DFT results

| crystal | case | functional | remark | isotropic ²⁹Si hyperfine coupling a [MHz] | axial ²⁹Si hyperfine coupling b (A∥ = a + 2b) [MHz] |
|---|---|---|---|---|---|
| silicon-I | Nb_i center, charge 0, spin 1/2, about C3v symmetry, nucleus: Si with 4 Si at 2.36 Å, 5.93 Å from the atom with the most spin, mean of 3 alike | PBEsol on HSE06 geometries | sensitive to the k-mesh; the isotropic part lacks core polarization | -11.8 | -1.03 |